DFT results

cubic zinc(II) selenide(110) surface, film thickness 8.0 Å by DFT-PBE -> calculated E_gap 2.01 eV; vs experiment: bulk ZnSe (F-43m): band gap 2.58 eV (298 K)
delta-AuSn(10-10) surface, film thickness 15.0 Å by DFT-PBEsol -> electron work function 4.26 eV
ordered ZnS0.75Se0.25 (Amm2, No. 38) by DFT (LDA) -> enthalpy of formation -0.87 eV/atom
lead(II) sulfide, slab model of the (110) surface, approximately 8 Å thick by rev-vdW-DF2 -> E_vac − E_VBM 4.82 eV